Calculations on AuIn (Cmcm, #63) with r2SCAN meta-GGA yield a volume per atom of 21.1 A^3/atom. With r2SCAN meta-GGA, we obtain for Te-site S in CrPd5Te (P4/mmm, #123) (1 in every 4 substituted) (remark: not the ground state) a D(E) averaged from about 0.4 eV below to about 0.4 eV above EF of 0.780 states/eV per atom, a DOS spin polarization near EF of 61.10 %, a net μ_spin per cell of 15.66 Bohr magnetons and a max. atomic spin moment ms of 3.668 Bohr magnetons. Calculations on Pt substituting for Cu in Sr2CuO3 (Immm) (1 in 5) with DFT (PBEsol) yield a ΔE_sub of 0.11 eV. With r²SCAN+rVV10, we obtain for Ge3Si2C (P3m1, #156) a D(E) averaged from about 0.2 eV below to about 0.2 eV above EF of 0.097 states/eV per atom. Calculations on Mg-site Pb in Mg4As3 (I-43d, #220) (1 in every 16 substituted) with r2SCAN meta-GGA yield a lattice parameter a of 8.223 Å, a mean dopant–neighbour distance over the 9 closest atoms of 3.009 Å and a volume change per atom of 2.482 %. With SG4, we obtain for Y8Si3Te3Se (R-3m) a D(E) averaged from about 0.4 eV below to about 0.4 eV above EF of 0.421 states/eV per atom. With DFT (PBEsol), we obtain for K2PdS2 (Cmc21, #36) a theoretical width of the largest electronic gap close to EF of 1.127 eV and a theoretical energy separation between the highest filled and lowest empty states of 1.127 eV. With r²SCAN+rVV10, we obtain for O-site S in Rb2IrO2F4 (C2/m, #12) (1 in every 8 substituted) (remark: doubtful: it includes the strain energy of another functional's geometry) a ΔE_sub of 1.99 eV.